First-principles data

C6H6BrN (P21/m), at 6 GPa
functional: RS-DDH
computed band gap: 5.41 eV

V₂MnPbK₂O₈ (P3̄m1)
functional: hybrid DFT (HSE06)
computed band gap: 3.99 eV

HfSnK₂Se₄ (Imma)
functional: B1WC
computed band gap: 1.11 eV

ScNaAs₂O₇ (C2), biaxial ε∥ = +2%, (001) plane
functional: hybrid DFT (HSE06)
computed band gap: 5.67 eV

chalcopyrite zinc silicon phosphide (I4̄2d), biaxial ε∥ = -0.8%, (110) plane
functional: N12
computed band gap: 1.41 eV
experiment: unstrained ZnSiP2 (I-42d): band gap = 2.13 eV (77 K, pseudodirect, possibly indirect or defect-related; E perpendicular to c, absorption)

TiHf₂Se₄Te₂ (Cm)
functional: MS-B86bl
computed band gap: 0.00 eV

ZnNi₈ (I4/mmm), uniaxially strained by -2% along [110]
functional: hybrid DFT (HSE06)
computed band gap: 0.00 eV

K2HfPoO6 (Fm-3m)
functional: DSH
computed band gap: 3.09 eV

TiVCrN₃ (P3m1)
functional: DFT-PBEsol
remark: not the ground state
computed band gap: 0.00 eV

SrPdSn2 (Cmcm)
functional: hybrid DFT (HSE06)
computed band gap: 0.00 eV

AlTlHg₂Cl₄ (Cm)
functional: DFT (LDA)
computed band gap: 1.26 eV

In₂LiAgTe₄ (P1)
functional: TASK
computed band gap: 0.57 eV